{"compound": "LiCo2O4", "space_group": "Fd-3m", "system": "neutral Co-on-Li antisite, 28-atom cell", "method": "hybrid DFT (HSE06)", "net spin moment of the cell [μB]": 6, "largest spin moment on one atom [μB]": 3.069}
{"compound": "ordered CdS0.4Se0.6", "space_group": "Cm, monoclinic", "system": "point defect Al_Cd (site 4 of 5), 1/15 substitution", "method": "AM05", "remark": "doubtful: the moment doesn't fit the electron count, so bands are partly filled on this k-mesh", "net spin moment of the cell [μB]": 0.552, "largest spin moment on one atom [μB]": 0.033}
{"compound": "NiO", "space_group": "R-3m", "system": "Ca substituting for Ni, 1 in 14", "method": "PBEsol+SOC", "net spin moment of the cell [μB]": 1.997, "largest spin moment on one atom [μB]": 1.285, "largest orbital moment on one atom, in size [μB]": 0.126}
{"compound": "two-layer pseudowollastonite (CaSiO3)", "space_group": "C2/c", "system": "Zr substituting for Ca (site 2 of 2), 1 in 6", "method": "r²SCAN+D3(BJ)", "net spin moment of the cell [μB]": 2, "largest spin moment on one atom [μB]": 1.058}